{"compound": "single Rh atom on freestanding pristine monolayer TaS2 in the 1H phase", "system": "adatom at its binding site", "method": "rev-vdW-DF2", "remark": "the same calculation in r2SCAN+rVV10 missed its lab check", "atom-to-midplane distance of the sheet [angstrom]": 1.75}
{"compound": "wet chemical oxidation of the Ge-Si bond in SiGe (cluster model Ge(SiH3)2F-SiH3) by aqueous H2O2", "system": "3 more waters included explicitly, 1 mol dm⁻³ etchant, oxidation proceeds stepwise", "method": "ωB97M-V/C-PCM//B3LYP-D4", "remark": "this method missed its lab check; the change with temperature is unreliable; ωB97M-V's barriers for Ge and SiGe are far above those from measured etch rates", "log10 k (Eyring, per bond, k in s⁻¹, 80 °C, 1 M etchant)": -5.0}
{"compound": "gaseous WO2(NMe2)2", "system": "name: bis(dimethylamido)dioxotungsten", "method": "binary-encounter-Bethe (BEB) theory on Hartree-Fock orbitals with an ωB97M-V threshold", "remark": "not checked against measurements; Hartree-Fock's electronic state may differ from DFT's", "total electron-impact ionization cross section at 70 eV [Å²]": 20.7, "total electron-impact ionization cross section at 100 eV [Å²]": 20.7, "total electron-impact ionization cross section at 200 eV [Å²]": 17.1, "total electron-impact ionization cross section at 500 eV [Å²]": 10.3, "total electron-impact ionization cross section at 1000 eV [Å²]": 6.34}
{"compound": "RhB", "space_group": "P63/mmc", "method": "RPBE", "remark": "not checked against measurements", "S_F, summed over both spins [Å⁻²]": 16.5, "average carrier speed at the Fermi level [×10⁵ m/s]": 8.04, "N(E_F) [states/(eV atom)]": 0.139}
{"compound": "AlI* on Al-terminated Al3Ti(110)", "method": "RPBE//rev-vdW-DF2", "remark": "the same calculation in rev-vdW-DF2 missed its lab check on binding energies", "Gibbs free energy change on adsorption (harmonic) at 200 °C and 10 Pa [eV]": -0.63, "Gibbs free energy change on adsorption (harmonic) at 300 °C and 10 Pa [eV]": -0.39, "Gibbs free energy change on adsorption (harmonic) at 400 °C and 10 Pa [eV]": -0.15}
{"compound": "the gas-phase reaction Ru(tmm)(CO)2 + HOSiH2OSiH2OH → RuH(OSiH2OSiH2OH)(tmm)(CO)2", "system": "second reactant: a molecular model of a pair of neighbouring silanols; surface modeled: silica; tmm: trimethylenemethane", "method": "PW6B95-D3(BJ)//ωB97X-D3(BJ)", "remark": "not checked against measurements; a proton relay through the neighboring OH wasn't searched, and can be far lower", "enthalpy of activation at 298 K (triplet pathway, from separated reactants) [kJ/mol]": 231.6}
{"compound": "the gas-phase ion-pair formation e⁻ + HfCpMe2 → HfCpMe⁺ + CH3⁻ + e⁻", "method": "CCSD(T)//ωB97X-D3(BJ)", "remark": "not checked against measurements", "thermodynamic threshold (T = 0 K) [eV]": 9.13}
{"compound": "the gas-phase dissociation Ru(EtCp)Me(CO)2⁺ → Ru(EtCp)(CO)2⁺ (rearranged) + CH3", "method": "ωB97M-V//ωB97X-D3(BJ)", "remark": "not checked against measurements", "dissociation energy D_0 [eV]": 1.32}